DFT results

GeO₆Th₂ [No. 68] / DFT (PBEsol) / mass density 8.89 g/cm³